Computed values

At the PBE0-D3(BJ)//ωB97X-D3(BJ) level, the gas-phase dissociative electron attachment e⁻ + GeH3(tBu) → GeH2(tBu) + H⁻ (remark: not checked against measurements) shows a thermochemical threshold at 0 K of 2.87 eV.
At the B2GP-PLYP-D3(BJ)//ωB97X-D3(BJ) level, dissociative ionization of gaseous SnF2I into SnF2 + I⁺ + 2 e⁻ by electron impact (remark: not checked against measurements) shows a thermochemical threshold at 0 K of 10.79 eV.
At the ωB97M-V//ωB97X-D3(BJ) level, the gas-phase ion-pair formation e⁻ + GeH2(CO) → GeH2⁻ + CO⁺ + e⁻ (remark: not checked against measurements) shows a thermochemical threshold at 0 K of 13.82 eV.
At the PBE0-D3(BJ)//ωB97X-D3(BJ) level, the gas-phase dissociative electron attachment e⁻ + AlMe2(OEt) → AlMe(OEt)⁻ + CH3 (remark: not checked against measurements) shows a thermochemical threshold at 0 K of 2.36 eV.
At the ωB97M-V//ωB97X-D3(BJ) level, dissociative ionization of gaseous AlHF into AlH + F⁺ + 2 e⁻ by electron impact (remark: not checked against measurements) shows a thermochemical threshold at 0 K of 22.55 eV.
According to ωB97M-V//ωB97X-D3(BJ), the reaction VCl3I(g) + e⁻ → VCl2I(g) + Cl⁻(g) (remark: not checked against measurements; unsure, as CCSD(T) disagrees) has a thermochemical threshold at 0 K of -0.73 eV.
According to B2GP-PLYP-D3(BJ)//ωB97X-D3(BJ), the gas-phase dissociative electron attachment e⁻ + SiH2(NEt2) → SiH2 + NEt2⁻ (remark: not checked against measurements) has a thermochemical threshold at 0 K of 2.35 eV.
At the PBE0-D3(BJ)//ωB97X-D3(BJ) level, the gas-phase dissociative electron attachment e⁻ + InH2Et → InHEt⁻ + H (remark: not checked against measurements) shows a thermochemical threshold at 0 K of 1.65 eV.
According to ωB97M-V//ωB97X-D3(BJ), the gas-phase dissociative ionization e⁻ + HfCl2(OMe)2 → HfCl(OMe)2⁺ + Cl + 2 e⁻ (remark: not checked against measurements) has a thermochemical threshold at 0 K of 11.86 eV.
At the ωB97M-V//ωB97X-D3(BJ) level, the gas-phase dissociative ionization e⁻ + SnCl2(NEt2) → SnCl(NEt2)⁺ + Cl + 2 e⁻ (remark: not checked against measurements) shows a thermochemical threshold at 0 K of 9.88 eV.
According to ωB97M-V//ωB97X-D3(BJ), the gas-phase dissociative electron attachment e⁻ + C4H2 → CHCC⁻ + CH (parent molecule: butadiyne) (remark: not checked against measurements; a ground state's spin is unsure) has a thermochemical threshold at 0 K of 6.78 eV.
At the PBE0-D3(BJ)//ωB97X-D3(BJ) level, the gas-phase dissociative ionization e⁻ + AcOMe → CH3OCO⁺ + CH3 + 2 e⁻ (parent molecule: methyl acetate) shows a thermochemical threshold at 0 K of 11.41 eV.